{"formula": "C4CrTi3", "sg": "Pm-3m", "xc": "r2SCAN", "D_calc [g/cm³]": 5.15, "E_hull (compound itself excluded from the hull) [meV per atom]": 78, "energy of cohesion [eV atom⁻¹]": 6.66, "electronic DOS g(E_F) [per eV per atom]": 0.73}
{"formula": "AgCsI2", "sg": "C2/c", "xc": "r2SCAN", "D_calc [g/cm³]": 4.60, "E_hull (compound itself excluded from the hull) [meV per atom]": 11, "energy of cohesion [eV atom⁻¹]": 2.57}
{"formula": "CuRuZn2", "sg": "I4/mmm", "xc": "r2SCAN", "D_calc [g/cm³]": 9.52, "E_hull (compound itself excluded from the hull) [meV per atom]": 64, "energy of cohesion [eV atom⁻¹]": 3.36, "electronic DOS g(E_F) [per eV per atom]": 0.34}
{"formula": "CaAs2P", "sg": "P-1", "xc": "r2SCAN", "D_calc [g/cm³]": 4.09, "E_hull (compound itself excluded from the hull) [meV per atom]": 5, "energy of cohesion [eV atom⁻¹]": 3.50, "electronic DOS g(E_F) [per eV per atom]": 0.01}
{"formula": "BaGa3La5", "sg": "P63/mcm", "xc": "r2SCAN", "D_calc [g/cm³]": 6.42, "E_hull (compound itself excluded from the hull) [meV per atom]": 176, "energy of cohesion [eV atom⁻¹]": 3.68, "electronic DOS g(E_F) [per eV per atom]": 0.64}
{"formula": "InN5Si3", "sg": "Pna21", "xc": "r2SCAN", "D_calc [g/cm³]": 4.25, "E_hull (compound itself excluded from the hull) [meV per atom]": 33, "energy of cohesion [eV atom⁻¹]": 5.47}
{"formula": "Cu2NaO4V", "sg": "I-42m", "xc": "r2SCAN+U+rVV10", "D_calc [g/cm³]": 4.53, "E_hull (compound itself excluded from the hull) [meV per atom]": 33}
{"formula": "NiCoMnMo4B7N7SeS7Br3Cl3", "sg": "P3", "xc": "r2SCAN+rVV10", "D_calc [g/cm³]": 3.96, "E_hull (compound itself excluded from the hull) [meV per atom]": 23, "energy of cohesion [eV atom⁻¹]": 5.37}
{"formula": "BiCuTiO4", "sg": "Pmc21", "xc": "r2SCAN+rVV10", "D_calc [g/cm³]": 6.50, "E_hull (compound itself excluded from the hull) [meV per atom]": 79, "energy of cohesion [eV atom⁻¹]": 5.28}
{"formula": "Ge3N4W", "sg": "P-3m1", "xc": "r2SCAN", "D_calc [g/cm³]": 7.49, "E_hull (compound itself excluded from the hull) [meV per atom]": 17, "energy of cohesion [eV atom⁻¹]": 5.09, "electronic DOS g(E_F) [per eV per atom]": 0.06}
{"formula": "Sb2Sn2Zn", "sg": "C2", "xc": "r2SCAN+rVV10", "D_calc [g/cm³]": 5.71, "E_hull (compound itself excluded from the hull) [meV per atom]": 3, "energy of cohesion [eV atom⁻¹]": 2.90, "electronic DOS g(E_F) [per eV per atom]": 0.00}
{"formula": "Os2HfSi", "sg": "Fm-3m", "xc": "r2SCAN+rVV10", "D_calc [g/cm³]": 16.55, "E_hull (compound itself excluded from the hull) [meV per atom]": 161, "energy of cohesion [eV atom⁻¹]": 7.70}